First-principles data

rhombohedral Ga₂BaB₂O₇ [R32, #155] by HSE06 => lattice constant a 5.033 Å, lattice constant c 25.71 Å, density 3.625 g/cm³, mean distance to the nearest neighbour 1.576 Å
tetragonal WNa₄O₅ [I4, #79] by SevenNet-l3i5 (machine-learned potential) => shear modulus (Hill average) 23.30 GPa, Young's modulus (Hill average) 58.82 GPa, elastic constant C11 87.87 GPa, elastic constant C12 29.12 GPa, elastic constant C13 37.25 GPa, elastic constant C33 36.05 GPa
trigonal Al₅Ag₄Ni [P3m1, #156], biaxially strained by -1% in the (0001) plane by PET-OMat-S (machine-learned potential) => energy relative to the unstrained cell 1.387 meV/atom, mean in-plane stress, positive in tension -1.393 GPa
NbCoSi [F-43m], on the lattice of MoCoSi by HSEsol => calculated smallest direct gap 1.854 eV, largest spin moment on one atom 0.000 μB
trigonal SnGeSi₂O₈ [P3, #143] by rigid-ion Morse (force field) => volume 19.9 Å³ per atom
cubic AlNiTi₆ [Pm3̄, #200], biaxially strained by -0.5% in the (001) plane by HSE06 => density of states within about 0.2 eV of the Fermi level 0.770 states/eV per atom, energy relative to the unstrained cell 0.503 meV/atom, mean in-plane stress, positive in tension -1.073 GPa
InBiSe2 [Pm] by HISS+SOC (remark: doubtful: it includes the strain energy of another functional's geometry) => energy relative to the R3m order with 40% unlike pairs 7.040 meV/atom
rhombohedral BiAlO3 [R3c], +1.2% uniaxial strain along [11-20] by GGA-PBEsol => energy relative to the unstrained cell 1.015 meV/atom, uniaxial stress, positive in tension 2.713 GPa
hexagonal Rh₃CaSi₂ [P6/mmm, #191] by MS1 => formation energy -0.87 eV per atom
tetragonal BSb (boron antimonide) [P4₂/mnm, #136] by r²SCAN => volume 19.1 Å³ per atom
tetragonal Cs₂HAuCl₆ [I4/mmm, #139] by MS-PBEl (remark: doubtful: it includes the strain energy of another functional's geometry) => formation energy -1.07 eV per atom
hexagonal WTi₅ [P6/mmm, #191] by LDA (remark: doubtful: it includes the strain energy of another functional's geometry) => formation energy 0.06 eV per atom
orthorhombic AlCo₃Rh₃Ta [Amm2, #38], +2.25% shear deformation between [001] and [010] by TM => density of states within about 0.2 eV of the Fermi level 0.859 states/eV per atom
trigonal FeRuSrO₆ [P3̄1c, #163] by HSE06 (remark: doubtful: it includes the strain energy of another functional's geometry) => formation energy -1.45 eV per atom
LaYbSe2S [Cmc21] by HSE06 => lattice constant a 3.981 Å, lattice constant b 12.89 Å, lattice constant c 10.02 Å, density 6.487 g/cm³, mean distance to the nearest neighbour 2.781 Å, shortest distance from Se to its first shell of neighbours 2.727 Å
tetragonal MoNb₄Hf₄ [I4/mmm, #139], under uniaxial strain of +2.4% in the [100] direction by optPBE-vdW => density of states within about 0.2 eV of the Fermi level 1.477 states/eV per atom